Simulation summary

At the RPBE ΔSCF on r2SCAN+rVV10 geometries level, a surface Pt atom (bonded to 9 Pt, and to Mo of the adsorbate; 0.1 Å above the adsorbate-free surface's top heavy atom) beside intact adsorbed MoO2Cl2 on pristine Pt(111) (coverage 0.94 × 10¹⁴ cm⁻²) (remark: its lab check passed, but had no case like this; partly dissociated, with a bond stretched by over 18%) shows an EB(Pt 4f7/2) (EF = 0, calibrated to one experimental line) of 71.44 eV and a Pt 4f7/2 relative binding energy (substrate line set to zero) of 0.38 eV.